| formula | space group | case | theory | remark | result |
|---|---|---|---|---|---|
| α-AlF3(01-12) at its sixfold-coordinated site | - | ligand transfer F* + BCl3 → Cl* + BFCl2, which hands Cl to a top Al atom (originally bonded to 6 F; already with 1 Cl in place of as many F), 1.92 nm² cell | rev-vdW-DF2//r2SCAN+rVV10 | not checked against measurements; the ligand ends on another atom | reaction energy (from the separated reactants to the separated products) -0.21 eV |
| aqueous-phase water attack on the H-rich nitride or polysilazane model cluster SiH(NH2)2-NHSiH3 with rupture of the Si–N bond | - | 3 further explicit waters, in pure water, associative path | LC-ωPBE-D3(BJ)/SMD//B3LYP-D4 | this method missed its lab check | Gibbs energy of the reactant complex relative to the separated reactants (25 °C) 11.8 kJ/mol; Gibbs energy of the first transition state relative to the separated reactants (Si-O forms, 25 °C) 70.8 kJ/mol; Gibbs energy of the first intermediate relative to the separated reactants (adduct, 25 °C) -17.2 kJ/mol; Gibbs energy of the second transition state relative to the separated reactants (H transfer, 25 °C) 15.8 kJ/mol; Gibbs energy of the second intermediate relative to the separated reactants (adduct, 25 °C) 17.1 kJ/mol; Gibbs energy of the third intermediate relative to the separated reactants (adduct, 25 °C) 3.0 kJ/mol |
| NiOCp adsorbed on Ni(111) | - | - | RPBE//rev-vdW-DF2 | the same calculation in rev-vdW-DF2 missed its lab check | formation energy (against Ni(s), CH4(g), H2O(g) and H2(g)) 7.47 eV |
| gas-phase reaction Cu(nacnac)(N2) → Cu(nacnac) + N2 | - | nacnac: N,N'-dimethyl-2,4-pentanediiminato | ωB97M(2)//PBE0-D3(BJ) | this method missed its lab check | bond dissociation enthalpy at 298 K 66.9 kJ/mol |
| perovskite BaTiO3 with 6 Sn for Ti in 8 formula units | - | one quasi-random cell, stress-free | HSE06 on r2SCAN+rVV10 geometries | not checked against measurements | energy relative to 0.25 perovskite BaTiO3 + 0.75 perovskite BaSnO3 -0.5 meV per formula unit |
| amorphous InGaZnO4 (cooled at 270 K/ps) | - | Zn atom (bonded to 4 O; 3.83 Å from the defect) at interstitial H (charge -1; as H on metal; nearest metals Zn at 1.7 Å, Zn at 1.7 Å, Zn at 2.4 Å, Zn at 2.5 Å and Zn at 3.0 Å) | r2SCAN | not checked against measurements; a learned potential made the glass; usually not the lowest form at this charge; without the cell's charged background, about 0.2 eV higher per unit of positive charge; with the core hole its sign may differ | initial-state Zn 1s binding-energy shift (relative to its element's mean in the defect-free film) -0.42 eV; initial-state Zn 1s binding-energy shift (relative to the same atom without the defect) -0.35 eV |
| coincidence interface of Mo(110) with TiN(001) | - | matched at 12:10 surface cells, rotated by 26.2°, TiN strained by -1.9% and -4.1% | r2SCAN+rVV10 | the same calculation in r2SCAN missed its lab check; an idealized interface; the partner is strained, as a thick film wouldn't be | work of adhesion 2.82 J/m²; work of separation (each face keeping its interfacial atoms) 3.62 J/m² |
| the reaction SiCl2F* → SiClF* + Cl* on Si-terminated CoSi2(111) | - | - | r2SCAN+rVV10//rev-vdW-DF2 | the same calculation in rev-vdW-DF2 missed its lab check | activation barrier from the adsorbed reactant 0.30 eV |
| dimerized Ge(100)-(2×1) slab with one Ge–OH and one Ge–H bond per dimer (all Ge–OH on the same side of the row) | - | band of the O-H stretch of OH bonded to Ge (the lower in wavenumber of 2 such; one mode per cell) at the reacting site after the step O-H* + HfCl4 → O-HfCl3* + HCl, 1.3 nm² cell | PBEsol | the product may have lower forms | mean length of the stretching bonds 0.988 Å |
| product complex for the gas-phase ligand-exchange reaction MoF5 + Al(CH3)2Cl → MoClF4 + Al(CH3)2F | - | doublet | PBE0-D3(BJ)//ωB97X-D3(BJ) (ωB97X-V for some structures) | not checked against measurements | enthalpy at 298 K relative to the separated reactants -162.0 kJ/mol |
| gas-phase reaction Ga(dmap) → Ga + dmap | - | dmap: 1-dimethylamino-2-propoxo | a collision-limit estimate on ωB97M-V//PBE0-D3(BJ) | not checked against measurements | log10 of an upper bound on the high-pressure rate constant in s⁻¹ (200 °C) -30.1; log10 of an upper bound on the high-pressure rate constant in s⁻¹ (300 °C) -21.9; log10 of an upper bound on the high-pressure rate constant in s⁻¹ (400 °C) -16.1 |
| gas-phase dissociative ionization e⁻ + FeCpMe(CO) → FeMe(CO)⁺ + Cp + 2 e⁻ | - | - | r2SCAN-D4//ωB97X-D3(BJ) | not checked against measurements | thermochemical threshold energy at 0 K 10.92 eV |
| single gas-phase pair of neutral Y and La atoms | - | lowest electronic state found, head-on collision, by centre-of-mass energy | scalar-relativistic MP2 | not checked against measurements | distance of closest approach (at 1 eV) 2.108 Å; distance of closest approach (at 3 eV) 2.009 Å; distance of closest approach (at 10 eV) 1.815 Å; distance of closest approach (at 30 eV) 1.563 Å; distance of closest approach (at 100 eV) 1.257 Å; distance of closest approach (at 300 eV) 0.972 Å |
| CdS | P63mc, No. 186 | deformation-type intrinsic stacking fault (I2) on (0001) | PBEsol on r2SCAN geometries | - | step in an electron's potential energy across the fault (going towards the cation face) -0.068 eV |
| AlN | - | Se_N defect, in its lowest form at each charge | DD-r2SCAN | not checked against measurements | lowest principal value of the elastic dipole (positive if it expands the crystal) (charge +1, Fermi level at the valence band top) 18.7 eV; middle principal value of the elastic dipole (positive if it expands the crystal) (charge +1, Fermi level at the valence band top) 18.7 eV; highest principal value of the elastic dipole (positive if it expands the crystal) (charge +1, Fermi level at the valence band top) 25.8 eV |
| bare Ru(0001) | - | adsorbed product of the step TaCl5 → TaCl4* + Cl*, coverage 0.99 per nm² | r2SCAN on r2SCAN+rVV10 geometries | the product may have lower forms | work function with the adsorbate 5.02 eV |